Calculated properties

CaBi<sub>2</sub>O<sub>6</sub> (calcium bismuth oxide) (space group P-31m, no. 162), neutral He interstitial defect, 27 atoms per supercell by DD-PBE0 => theoretical maximum gap around the Fermi energy 3.219 eV, theoretical ε(lowest unoccupied) − ε(highest occupied) 3.219 eV